First-principles data

formula  symmetry  system  theory  remark  result
orthorhombic SrCaHgP2(010) surface  Cmc2_1, #36  d_slab = 8.3 Å  r²SCAN  -  EA 1.9 eV
cubic Hf2C(001) surface  Fd-3m, #227  d_slab = 13.8 Å  PBEsol  -  electronic DOS in a window of about ±0.2 eV centered on the Fermi energy 0.451 states/eV per atom
TaW2S4Se2  -  point defect Sb_Ta in a sheet, 1 in every 5 substituted  optB86b-vdW  -  electronic DOS in a window of about ±0.4 eV centered on the Fermi energy 0.263 states/eV per atom
monoclinic ZrSn2S2Se4  Cm, #8  sheet, 1L  rVV10  doubtful  ionization potential (IP) 6.1 eV